First-principles data

PET-OMat, harmonic, on a structure that the potential relaxed and DFT didn't gives Sm3Hg5 in Cmcm a lowest zone-center optical phonon frequency (MLIP, imaginary shown as negative) of 25 cm^-1, a highest Γ-point phonon frequency without LO-TO splitting (machine-learning potential) of 120 cm^-1, a lowest phonon frequency at cell-doubling wavevectors from a machine-learning potential (negative if imaginary) of 18 cm^-1, a largest imaginary phonon frequency from a machine-learning potential (given as negative, 0 if none) of 0 cm^-1, a highest phonon wavenumber calculated with a machine-learning force field of 120 cm^-1 and a MLIP-predicted mean phonon wavenumber of 68 cm^-1.